First-principles data

formula  symmetry  method  result
AgGaSn  Imm2  r²SCAN  λ_dip (reflectance) 420 nm; minimum reflectance of the dip 65 %
Fe2AuCl6  C2, No. 5  r2SCAN+U+rVV10  Js 0.050 T
Cs2BeHfSe4  Fddd, No. 70  r2SCAN+rVV10  E_form -1.40 eV/atom
Zr2Au  C2/m  r²SCAN  avg. Bader charge (Zr) 0.78 e; avg. Bader charge (Au) -1.55 e